Computed values

Formula  Symmetry  Case  Method  Formation energy E_f of the most favorable swap defect between two different elements [eV]
Fe12CoGe3  Pm-3m  -  r2SCAN  -0.42
tetragonal ordered AgGa0.5Al0.5Te2  I-4  -  r2SCAN  -0.01
monoclinic HgAg2SiSe2S2  C2  -  r²SCAN+rVV10  0.12
monoclinic Mo5Nb2Ti5  C2/m  -  r2SCAN  0.10
cubic SnGd3  Pm-3m  -  r2SCAN  2.40
ZrAsS  P4/nmm  elements: metals  r²SCAN+rVV10  2.76
gamma2-Al8Mn5  -  -  r2SCAN  -1.41
orthorhombic Ni4CoLa  Cmmm  elements: metals  r2SCAN  0.10